Simulation summary

- interstitial W inside the layer in free-standing monolayer WSe2 (2H) under 2% biaxial compression: r²SCAN+rVV10 + spin-orbit coupling (remark: the same atoms are lower as another defect; such values missed their lab check) trap level E$_{t}$ − E$_{v}$ (0/1−) 1.62 eV, trap depth E$_{c}$ − E$_{t}$ (0/1−) -0.20 eV, CTL (0/-1) w.r.t. vacuum -3.40 eV, trap level E$_{t}$ − E$_{v}$ (1−/2−) 2.10 eV, trap depth E$_{c}$ − E$_{t}$ (1−/2−) -0.68 eV, CTL (-1/-2) w.r.t. vacuum -2.92 eV
- bare cubic TaN(100), distorted, O atom (bonded to N, and to Ta of the surface) of intact adsorbed N2O, coverage 0.65 per nm²: r²SCAN on r²SCAN+rVV10 geometries (remark: the thin slab distorts; the surface is metastable, as it has a lower form; at best metastable, as a reacted form is lower) Bader effective charge of oxygen in the ground state -0.71 e, final-state Bader charge of O, including the core-hole charge -0.50 e, adsorbate's uptake of Bader electrons in response to core ionisation (overstates the charge transfer) 0.75
- amorphous In-Ga-Zn oxide (In:Ga:Zn = 3:2:1), O atom (bonded to 2 In and 1 Ga; 3.01 Å from the defect) at interstitial H (charge +1; as a hydroxyl; nearest metals Ga at 2.4 Å, Ga at 2.7 Å, In at 2.8 Å, Ga at 3.1 Å and Ga at 3.4 Å): HSE06 on r²SCAN geometries (remark: such values missed their lab check; a learned potential made the glass) ¹⁷O quadrupole coupling C_Q (eQV_zz/h) 5.46 MHz
- TiN (titanium nitride) in Fm$\bar{3}$m, type-B close-packed step edge with a triangular microfacet on the N-terminated (111) face, (553) vicinal model, 11.2 Å terrace width, non-reconstructed one-layer step, energetically preferred edge termination in PBEsol halfway between the chemical potential limits, 3-coordinate N as its lowest-coordinated atom, nitrogen deficiency of 0.67 atoms per edge repeat referenced to crystal and terraces: LDA on rescaled PBEsol geometries (remark: the same calculation in r2SCAN+rVV10 missed its lab check; the unreconstructed terrace may be unstable against steps) step energy per repeat unit at the midpoint of the pure-element chemical potential limits -723 meV, ledge energy per unit length at the centre of the chemical potential window set by the pure elements -244.5 meV/Å, ledge energy per edge period in equilibrium with a pure titanium reservoir -2175 meV, ledge energy per edge period in equilibrium with a pure nitrogen reservoir 729 meV
- Si (silicon), Pt-B pair (Pt$_\text{Si}$–B$_\text{Si}$), charge -1, Cs symmetry, local vibrational mode: the 3rd highest of 3: r2SCAN (remark: less sure, as it changed much in a smaller cell) fraction of the mode's kinetic energy localized on the defect's B atom 0.77, fraction of the mode's kinetic energy on a Si atom 2.10 Å from the defect's B atom 0.07, fraction of the mode's kinetic energy on a Si atom 2.01 Å from the defect's B atom 0.04, displacement angle θ relative to ⟨110⟩ (defect B) 11 °
- O3 adsorbed on bare Cu(111), coverage 1.14 per nm², reacted: split into O2 (on Cu) and O (on Cu), 1 O-O bond opened: r²SCAN+rVV10 (remark: this method missed its lab check; other products may be lower) reactive chemisorption energy, gas-phase reference (negative = exothermic) -4.71 eV
- Ti–O bond cleavage in Ti(OH)$_{2}$F-OTi(OH)$_{3}$ (a cluster model of TiO$_{2}$) by HF$_{2}$⁻ in aqueous solution, with 3 extra explicit water molecules and 1 M etchant, route where the new group first attaches to the metal: r²SCAN-D4/SMD//B3LYP-D4 (remark: this method missed its lab check; the metal has fewer neighbors than in many solids, so may react far more easily than its film; the metal may hold too few waters; ωB97M-V's barriers on metals are below measured ones; forms with a further bridge, which can be much lower, were left out) Gibbs free energy of activation ΔG‡ at 25 °C for the greatest climb from the reactants or any previously reached minimum 55.2 kJ mol⁻¹, log10 of the pseudo-first-order Eyring rate constant per bond in s⁻¹ at 25 °C and 1 mol/L etchant 3.1
- Ir (iridium) in Fm$\bar{3}$m, freestanding 0.41-nm-thick (110)-oriented thin film, 3-layer slab at 300 K, current in the [001] direction: PBEsol + non-self-consistent spin-orbit coupling on rescaled r²SCAN geometries (remark: not checked against measurements) ballistic electrical conductance per unit width with a rigid -0.2 eV shift of the Fermi level 5.12 G₀/nm, ballistic electrical conductance per unit width with a rigid -0.1 eV shift of the Fermi level 5.65 G₀/nm, ballistic electrical conductance per unit width with a rigid +0.1 eV shift of the Fermi level 6.87 G₀/nm, ballistic electrical conductance per unit width with a rigid +0.2 eV shift of the Fermi level 7.19 G₀/nm
- gas-phase dissociative electron attachment e⁻ + Si(O)MeF → SiOF + CH3⁻: PBE0-D3(BJ)//ωB97X-D3(BJ) (remark: not checked against measurements) thermodynamic energy threshold E$_{thr}$ at 0 K 3.76 eV
- Nb at the Mo(110)/Si-terminated 3C-SiC(111) coincidence interface, solute replacing the most compressed Mo atom, one per 0.84 nm², 6:5 surface-cell coincidence, 19.5° rotation, strain on SiC 2.3% and 0.2%: r2SCAN (remark: not checked against measurements; an idealized interface, with no sites tried inside the SiC) ΔE$_{seg}$ (bulk Mo substitutional reference, negative = exothermic segregation) 0.15 eV
- the reaction AlCl* → Al* + Cl* on Al-terminated RuAl(100): harmonic transition-state theory on rev-vdW-DF2 (remark: this method missed its lab check on barriers) log10(k$_{f}$/s⁻¹) at 200 °C 10.2, log10(k$_{f}$/s⁻¹) at 300 °C 10.6, log10(k$_{f}$/s⁻¹) at 400 °C 10.9, log10 of the reverse reaction rate per site in s⁻¹ at unit coverages and 300 °C 9.7, log10 of the reaction probability per gas-surface collision at 300 °C 0.0
- non-crystalline In$_{2}$O$_{3}$, O atom (bonded to 3 In; 2.85 Å from the defect) at interstitial H (charge -1; as a hydroxyl; nearest metals In at 2.3 Å, In at 2.6 Å, In at 2.7 Å, In at 2.8 Å and In at 3.0 Å): HSE06 on r²SCAN geometries (remark: such values missed their lab check; a learned potential made the glass; it may ionize in a larger cell; metals trap two of the electrons, and in HSE06 such forms are almost never as stable as charge +1; includes a lasting rearrangement of the glass) ¹⁷O quadrupole coupling C_Q (eQV_zz/h) 5.99 MHz